Computed values

formula & space group & case & method & E$_{surf}$ [J/m^2] \\
\hline
ErPt2 & Fd-3m & (111) surface & r2SCAN meta-GGA & 1.67 \\
orthorhombic TmNi2RuBe2 & Cmmm, orthorhombic & (010) slab, no spin & DFT-LDA & 2.49 \\
HfTi$_{3}$O (310) & Pm-3m & - & GGA-PBEsol & 2.11 \\
Zr2Ta2GaB6 & P3m1 & (10-14) surface & r2SCAN meta-GGA & 2.39 \\
MnFe$_{6}$CoRhPt (110) & P4mm & - & r2SCAN meta-GGA & 2.28 \\
NbW$_{9}$ (11-23) & R-3m & - & r2SCAN meta-GGA & 3.78 \\
Hf$_{6}$NiGaSb (10-10) & P-6 & no spin & r2SCAN meta-GGA & 1.88 \\
Y$_{3}$CoNi$_{2}$Al$_{3}$ (10-10) & P-62m & no spin & GGA-PBEsol & 1.58 \\
BeZnGa$_{4}$SnGeP$_{8}$ (110) & P-42$_{1}$m & - & r2SCAN meta-GGA & 0.94 \\
Lu$_{2}$AgGa$_{3}$ (01-12) & P3m1 & - & r2SCAN meta-GGA & 1.29 \\
V$_{5}$B$_{6}$ (111) & Cmmm & - & r2SCAN meta-GGA & 3.31 \\
Ti3InB4 & P-6m2 & (0001) surface & r²SCAN+rVV10 & 2.06 \\
ErOsIr (110) & Imma & - & r2SCAN meta-GGA & 2.32 \\
Ta$_{3}$W$_{2}$SiB$_{2}$ (211) & I4cm & - & r2SCAN meta-GGA & 3.17 \\
rock-salt ScAs (100) & Fm-3m & - & r²SCAN+rVV10 & 0.92 \\
ZrNi$_{3}$Be$_{2}$ (001) & Cmmm & no spin & DFT-LDA & 2.55 \\